Calculated properties

Crystal & Space group & Method & V/N [Å3/atom] \\
\hline
AlScMgO₄ & Imma & HSE06 & 10.7 \\